Simulation summary

At the HSE06 on r2SCAN+rVV10 geometries level, an antipolar o-Hf$_{0.5}$Zr$_{0.5}$O$_{2}$ (210) film (Pbca, freestanding, 3 cation layers thick) (pristine surface, alternating planes of hafnium and zirconium, indexed using lattice parameters 10.0, 5.2 and 5.1 Å) (remark: not checked against measurements) shows a bulk energy difference ΔE, parent phase minus monoclinic (P21/c) phase of 55.9 meV per cation.

According to one-shot HSE06 on r2SCAN+rVV10 orbitals and geometries, an antipolar o-ZrO$_{2}$ (100) film (Pbca, freestanding, 5 cation layers thick) (Miller indices referred to a 10.1 × 5.3 × 5.1 Å cell, clean surface) (remark: not checked against measurements) has a bulk energy difference ΔE, parent phase minus monoclinic (P21/c) phase of 54.5 meV per cation.

According to PBEsol on r2SCAN+rVV10 geometries, a free-standing HfO$_{2}$ slab (parent phase: tetragonal P42/nmc, orientation: (101), cation layers: 5) (indices based on a 3.6 × 3.6 × 5.2 Å unit cell, F substituted for 4 O per 45 Å² on each face, 2 F per O removed) (remark: not checked against measurements) has a bulk energy difference ΔE, parent phase minus monoclinic (P21/c) phase of 134.8 meV per cation.